DFT results

Q: What does PBEsol give for substitutional Al on the Si site (Al_Si) (5-fold site) in yttrium niobium iridium silicide (Y2NbIr4Si3) (space group P-4m2) (1 in 12)?
A: The energy of substitution is 0.83 eV.

Task: estimate the PET-OMAD-S (machine-learned potential) result for substitutional Se on the P site (Se_P) (site 2 of 3) in In7P3As3Sb (space group Imm2) (1 in 6).
Answer: energy of substitution -0.40 eV

Task: estimate the HSE06 result for substitutional Nb on the Hf site (Nb_Hf) in hafnium zirconium antimonide (Hf2Zr3Sb3) (space group P63/mcm) (1 in 8).
Answer: energy of substitution 0.14 eV

Task: estimate the HSE06 result for substitutional Bi on the vanadium site (Bi_V) in A15 NiV3 (1 in 24).
Answer: energy of substitution 1.57 eV

Q: What does SevenNet-0 (machine-learned potential) give for substitutional P on the Se site (P_Se) in PbB2Se4 (space group I422) (1 in 16)?
A: The energy of substitution is 0.38 eV.

Q: What does PET-OMat-S (machine-learned potential) give for Ga substituting for Hg in MgCd2HgTe4 (space group I-42m) (1 in 4)?
A: The energy of substitution is 0.00 eV.

Task: estimate the PET-OMat-S (machine-learned potential) result for Mo substituting for Fe in ScFeAl5 (space group P4/mmm) (1 in 4).
Answer: energy of substitution 1.72 eV

Task: estimate the r²SCAN result for substitutional H on the O site (H_O) (2-fold site) in CaBa3Ge2O8 (space group P-3m1) (1 in 16).
Answer: energy of substitution 5.64 eV

Task: estimate the PBEsol result for substitutional Zr on the U site (Zr_U) in uranium rhenium boride (UReB3) (space group P63/mmc) (1 in 6).
Answer: energy of substitution -0.23 eV

Q: What does LDA give for substitutional Lu on the Te site (Lu_Te) (site 3 of 3) in alpha-As2Te3 (space group C2/m) (1 in 18) (remark: doubtful: it includes the strain energy of another functional's geometry)?
A: The energy of substitution is -1.26 eV.

Task: estimate the r2SCAN+SOC result for substitutional In on the Zn site (In_Zn) (6-fold site) in intermetallic SrZn5 (space group P6/mmm) (1 in 30).
Answer: energy of substitution 0.21 eV

Q: What does PBEsol give for substitutional Fe on the Ge site (Fe_Ge) in hafnium germanide (Hf3Ge2) (space group P4/mbm) (1 in 12)?
A: The energy of substitution is 1.92 eV.

Task: estimate the mBEEF result for As substituting for S in MgCdSTe (space group I212121) (1 in 8) (remark: doubtful: it includes the strain energy of another functional's geometry).
Answer: energy of substitution 2.53 eV

Q: What does r²SCAN give for substitutional Br on the S site (Br_S) (next to 2 Sn and 1 Zr) in Sn3ZrS4Se4 (space group C2/m) (1 in 8)?
A: The energy of substitution is -0.50 eV.

Task: estimate the PET-OMat-S (machine-learned potential) result for Nb substituting for V (site 2 of 3) in V3RuNi3Si5 (space group R3m) (1 in 9).
Answer: energy of substitution 0.03 eV

Q: What does optB88-vdW give for substitutional Ta on the Ti site (Ta_Ti) in intermetallic Mg2TiGa (space group P4/mmm) (1 in 8) (remark: doubtful: it includes the strain energy of another functional's geometry)?
A: The energy of substitution is 0.75 eV.

Q: What does r²SCAN give for Ru substituting for Ir (site 1 of 4) in Ti2Ir9Co (space group P4/mmm) (1 in 36) (remark: not the ground state; doubtful)?
A: The energy of substitution is 0.23 eV.

Q: What does MACE-MPA-0+D3(BJ) (machine-learned potential) give for substitutional Ge on the Bi site (Ge_Bi) (site 3 of 4) in Bi4Sb2S2Te7 (space group P1) (1 in 8)?
A: The energy of substitution is 0.45 eV.

Q: What does PBEsol give for Fe substituting for Ni (site 2 of 7) in PdNi7Ge4 (space group Pm) (1 in 14)?
A: The energy of substitution is 0.45 eV.

Q: What does LDA give for substitutional Sc on the Zr site (Sc_Zr) in ZrHf2S4Se2 (space group P1) (1 in 4) (remark: doubtful: it includes the strain energy of another functional's geometry)?
A: The energy of substitution is -0.06 eV.

Task: estimate the SCAN+rVV10 result for substitutional Te on the S site (Te_S) (site 1 of 2) in Pt3SnS4Se4 (space group P-3m1) (1 in 16) (remark: doubtful: it includes the strain energy of another functional's geometry).
Answer: energy of substitution 0.20 eV

Task: estimate the r2SCAN+SOC result for substitutional Ca on the Mg site (Ca_Mg) (next to 1 Mg, 9 Ni, 3 Rh and 3 Y) in intermetallic Mg3YRhNi7 (space group Cm) (1 in 9) (remark: doubtful: it includes the strain energy of another functional's geometry).
Answer: energy of substitution 0.11 eV

Task: estimate the r²SCAN result for substitutional Mg on the Ti site (Mg_Ti) (14-fold site) in intermetallic Ti3Ru (space group P4/mmm) (1 in 24).
Answer: energy of substitution 0.64 eV

Task: estimate the PET-OMat-S (machine-learned potential) result for substitutional Mn on the Ni site (Mn_Ni) in magnesium nickel arsenide (Mg2Ni3As) (space group R-3m) (1 in 12).
Answer: energy of substitution 0.60 eV